Computed values

DFT (r2SCAN) run on o-HfO2 (Pca21), Sr_Hf-F_O pair (remark: the host may rearrange around F_O–Sr_Hf(+1)) finished: metastable (0/+1) defect level above the top of the valence band = 0.21 eV